- aminated m-HfO2(001) surface with bridging NH2 and bridging OH coverages of 3.8 and 3.8 nm⁻², respectively, surface Hf atom (bonded to 5 O and N, and to S of the adsorbate; 1.3 Å below the adsorbate-free surface's top heavy atom) beside intact adsorbed H2S, θ = 0.95 nm⁻²: PBEsol ΔSCF on r2SCAN+rVV10 geometries (remark: its lab check passed, but had no case like this; the surface is metastable, as it has a lower form; its calibration, in a metal, may not carry over; less sure for a transition metal in a compound) Hf 4f7/2 core ionization energy (relative to the vacuum level of the surface with no adsorbate, calibrated using one experimental peak) 20.23 eV